{"formula": "Mg substituting for one Ti atom at a depth of 1.8 Å in Si-terminated C54 TiSi2(111)", "case": "a < b < c setting", "xc": "r2SCAN+rVV10 on rescaled rev-vdW-DF2 geometries", "remark": "the same calculation in rev-vdW-DF2 missed its lab check on pure metals; the clean surface is partly reconstructed", "substitution energy E_sub (Mg on the Ti site, elemental solid reference states) [eV]": 2.03, "impurity segregation energy, E(this site) − E(same site type 4.7 Å deep) [eV]": -0.93}
{"formula": "Ga-doped W(100) (one substitutional dopant, site 1.5 Å below the surface)", "xc": "BEEF-vdW on rescaled rev-vdW-DF2 geometries", "remark": "the same calculation in rev-vdW-DF2 missed its lab check on pure metals", "substitution energy E_sub with GaH3 gas minus 3/2 H2 as the Ga reservoir and solid W as the W reservoir [eV]": -0.40, "impurity segregation energy, E(this site) − E(same site type 4.6 Å deep) [eV]": -0.19}
{"formula": "one In atom filling a single Co vacancy 3.0 Å beneath the Co/Si-terminated (100) facet of CoSi", "xc": "RPBE on rescaled rev-vdW-DF2 geometries", "remark": "the same calculation in rev-vdW-DF2 missed its lab check on pure metals; the clean slab may be magnetic; metastable, as a structure with a displaced host atom lies over 1 eV lower", "substitutional formation energy E_f (μ_In from gaseous InH3 minus 3/2 H2, μ_Co from ferromagnetic solid Co) [eV]": 1.98}
{"formula": "S in place of one Ni atom in the top plane of the ferromagnetic Ni(111) surface", "xc": "RPBE on rescaled rev-vdW-DF2 geometries", "remark": "the same calculation in rev-vdW-DF2 missed its lab check on pure metals", "substitution energy with S referenced to gas-phase H2S minus H2 and Ni to ferromagnetic bulk Ni [eV]": -0.50, "impurity segregation energy, E(this site) − E(same site type 4.0 Å deep) [eV]": -1.45}
{"formula": "Co-doped Ir(111) (one substitutional dopant, site 4.4 Å below the surface)", "xc": "r2SCAN+rVV10 on rescaled rev-vdW-DF2 geometries", "remark": "the same calculation in rev-vdW-DF2 missed its lab check on pure metals", "E_sub (Co replacing Ir, vs. solid Ir and FM solid Co) [eV]": 0.21}
{"formula": "substitutional Ta at the Nb site 4.1 Å below the Si-terminated NbSi2(10-12) surface", "xc": "BEEF-vdW on rescaled rev-vdW-DF2 geometries", "remark": "the same calculation in rev-vdW-DF2 missed its lab check on pure metals", "substitution energy E_sub (Ta on the Nb site, elemental solid reference states) [eV]": 0.21}
{"formula": "substitutional S atom in the top layer of Rh(110)", "xc": "BEEF-vdW on rescaled rev-vdW-DF2 geometries", "remark": "the same calculation in rev-vdW-DF2 missed its lab check on pure metals", "substitution energy ΔE_sub (S reservoir: H2S gas minus H2, Rh reservoir: solid Rh) [eV]": -1.38, "impurity segregation energy, E(this site) − E(same site type 5.2 Å deep) [eV]": -2.31}
{"formula": "amorphous Ru50Ta50 with one Ru atom replaced by Ir", "case": "average over sites", "xc": "r2SCAN", "remark": "not checked against measurements; a learned potential made the glass; only 2 sites gave a value", "substitution energy relative to bulk Ir and bulk Ru [eV]": -0.68}
{"formula": "one Br atom filling a single Al vacancy 2.1 Å beneath the Al/Ru-terminated (110) facet of RuAl", "xc": "RPBE on rescaled rev-vdW-DF2 geometries", "remark": "the same calculation in rev-vdW-DF2 missed its lab check on pure metals", "E_f(Br_Al) vs. HBr(g) − 0.5 H2(g) and solid Al [eV]": 4.99, "impurity segregation energy, E(this site) − E(same site type 4.2 Å deep) [eV]": -0.02}
{"formula": "titanium replacing one silicon atom in the topmost atomic plane of the nickel/silicon-terminated (111) surface of NiSi", "case": "indexed with b < a < c", "xc": "BEEF-vdW on rescaled rev-vdW-DF2 geometries", "remark": "the same calculation in rev-vdW-DF2 missed its lab check on pure metals", "substitution energy E_sub (Ti on the Si site, elemental solid reference states) [eV]": 0.12, "impurity segregation energy, E(this site) − E(same site type 4.9 Å deep) [eV]": -0.35}
{"formula": "Ag in place of one Al atom 4.1 Å below the Al/Co-terminated CoAl(110) surface", "xc": "rev-vdW-DF2", "remark": "this method missed its lab check on pure metals", "substitution energy E_sub (Ag on the Al site, elemental solid reference states) [eV]": 2.88}
{"formula": "Mg_Al in Al3Ti(110) (Al termination, depth 1.1 Å)", "xc": "BEEF-vdW on rescaled rev-vdW-DF2 geometries", "remark": "the same calculation in rev-vdW-DF2 missed its lab check on pure metals", "substitution energy E_sub (Mg on the Al site, elemental solid reference states) [eV]": 0.93, "impurity segregation energy, E(this site) − E(same site type 4.0 Å deep) [eV]": -0.12}
{"formula": "Ge in place of one N atom 4.8 Å below the N-terminated ε-TaN(10-11) surface", "xc": "BEEF-vdW on rescaled rev-vdW-DF2 geometries", "remark": "the same calculation in rev-vdW-DF2 missed its lab check on pure metals", "substitution energy (Ge taken from solid Ge, N returned to gaseous NH3 minus 3/2 H2) [eV]": 6.19}
{"formula": "substitutional Mg at the Pt site 1.0 Å below the Si-terminated PtSi(011) surface", "case": "unit cell with b < a < c, Mg leaves the site during geometry optimization", "xc": "RPBE on rescaled rev-vdW-DF2 geometries", "remark": "the same calculation in rev-vdW-DF2 missed its lab check on pure metals", "substitution energy E_sub (Mg on the Pt site, elemental solid reference states) [eV]": 0.93, "impurity segregation energy, E(this site) − E(same site type 4.0 Å deep) [eV]": -0.71}
{"formula": "Al-terminated θ-CuAl2(001) with one Cu atom 3.5 Å below the surface replaced by W", "xc": "r2SCAN+rVV10 on rescaled rev-vdW-DF2 geometries", "remark": "the same calculation in rev-vdW-DF2 missed its lab check on pure metals", "substitution energy E_sub (W on the Cu site, elemental solid reference states) [eV]": 2.20}
{"formula": "Cu in place of one Ni atom 3.8 Å below the Si-terminated NiSi2(111) surface", "xc": "BEEF-vdW on rescaled rev-vdW-DF2 geometries", "remark": "the same calculation in rev-vdW-DF2 missed its lab check on pure metals", "substitution energy ΔE_sub (Cu source: solid Cu, Ni sink: bulk ferromagnetic Ni) [eV]": 1.86}